| formula | symmetry | case | functional | remark | result |
|---|---|---|---|---|---|
| trigonal Cl6Cr2In | P-31m | (11-20) face, 9.3 Å film | DFT (LDA) | doubtful: the gap is so narrow that the bands may be crossed or inverted | calculated E_gap 0.03 eV |
| orthorhombic Cl6CsRbSr2 | Cmmm | - | DFT-PBEsol | doubtful | directionally averaged hole effective mass (harmonic mean) 1.527 m₀ |
| tetragonal HfN5Y4 | I4/m | point defect P_N (next to 2 Hf and 4 Y), 1 in 15 | BEEF-vdW | - | electronic density of states near the Fermi level (within about 0.4 eV) 0.150 states/eV per atom |
| monoclinic Al3Zr | C2/m | neutral point defect Zr_Al (site 3 of 3), 32-atom cell | DFT-r2SCAN | - | electronic density of states near the Fermi level (within about 0.4 eV) 0.294 states/eV per atom |
| tetragonal CuPd4Si3Sr2 | P-4m2 | neutral point defect V_Sr, 30-atom cell, from the pure elements | DFT-HSE06 | doubtful: it includes the strain energy of another functional's geometry | E_form 3.33 eV |
| trigonal AgCl6Rb2Rh | P-3m1 | - | DFT-HSE06 | - | formation energy -1.34 eV/atom |
| K2CaBr4 | C2/m | (100) surface, 6.1 Å film | DFT-HSE06 | - | calculated E_gap 5.26 eV |
| tetragonal NbPtRh2 | P4/mmm | neutral point defect Rh_Nb, 32-atom cell, from the pure elements | mBEEF | doubtful: it includes the strain energy of another functional's geometry | E_form 3.18 eV |
| tetragonal GaRh4Sc2Zn | P4/mmm | neutral point defect Rh_Ga, 32-atom cell, from the pure elements | DFT-r2SCAN | - | E_form 3.03 eV |
| GaAl5PAs5 | R3 | neutral As vacancy (site 1 of 3), 24-atom cell | DFT-HSE06 | - | calculated energy separation between the highest filled and lowest empty states 0.000 eV; highest spin moment of any atom 0.076 Bohr magnetons |
| rhombohedral Ni2RhSc4Zn | R-3m | point defect In_Zn, 1 in 4 | DFT-PBEsol | - | electronic density of states near the Fermi level (within about 0.4 eV) 0.684 states/eV per atom |
| rhombohedral B2Ga3P5 | R3m | - | DFT-HSE06 | - | calculated widest band gap in the vicinity of the Fermi level 1.371 eV; calculated energy separation between the highest filled and lowest empty states 1.371 eV |
| hexagonal Co3Ni3Pt | P63/m | - | HSEsol | - | net magnetization 1.26 μB/atom |
| Au | Im-3m | Ti substituting for Au, 1 in 32 | PBEsol+DMFT | - | largest local d moment surviving at long times in the paramagnet 0.323 Bohr magnetons; highest instantaneous on-site magnetic moment of the d electrons 1.668 Bohr magnetons |
| trigonal Al6IrNb4Rh | P-3m1 | - | DFT-r2SCAN | - | electronic density of states near the Fermi level (within about 0.4 eV) 0.529 states/eV per atom; enthalpy of mixing ΔH_mix from the P63/mmc end members Nb2IrAl3 and Nb2RhAl3 0.296 meV atom⁻¹ |
| tetragonal ordered NbW0.2Mo0.8 | P4/mmm | (101) face, 9.4 Å film | DFT-PBEsol | doubtful: the cells may differ in a second way, such as a distortion that only some of them made, so their differences needn't come from the stated change | work function 3.91 eV |
| monoclinic Hf2N2Ti | C2/m | - | PET-OMat-S (machine-learned potential) | - | Hill shear modulus 110.2 GPa; polycrystalline Young's modulus (Hill) 279.2 GPa; ν_VRH 0.266; aggregate compressional wave velocity VP 5.627 km/s; shear sound speed (polycrystalline) 3.175 km/s; Debye temperature (elastic) 445.5 K |
| orthorhombic BiCaLi | Pnma | (001) face, 12.6 Å film | DFT-HSE06 | - | electron affinity χ 1.99 eV |
| rhombohedral ordered Si0.5Ge0.25Sn0.25 | R-3m | point defect P_Si (next to 1 Si and 3 Sn), 1 in 16 | DFT (LDA) | - | electronic density of states near the Fermi level (within about 0.4 eV) 0.186 states/eV per atom |
| In4Al3P6Sb | P1 | Ge substituting for P (site 1 of 6), 1 in 12 | DFT-r2SCAN | - | calculated widest band gap in the vicinity of the Fermi level 1.290 eV; calculated energy separation between the highest filled and lowest empty states 0.000 eV |
| tetragonal AlGaHgTe4 | I-4 | point defect Si_Al, 1 in 5 | DFT-HSE06 | - | calculated widest band gap in the vicinity of the Fermi level 1.484 eV; calculated energy separation between the highest filled and lowest empty states 0.000 eV |
| orthorhombic Sc5Te2 | Cmcm | neutral point defect Te_i, 28-atom cell, Sc-rich | r2SCAN+SOC | doubtful: it includes the strain energy of another functional's geometry | E_form 5.23 eV |
| Zr2TiRh3 | Immm | (001) surface, 7.3 Å film | DFT-HSE06 | - | calculated E_gap 0.00 eV |
| tetragonal BeCu2I4 | I-42m | neutral point defect V_Be, 35-atom cell, from the pure elements | PET-OMat-S+D3(BJ) (machine-learned potential) | - | E_form 1.35 eV |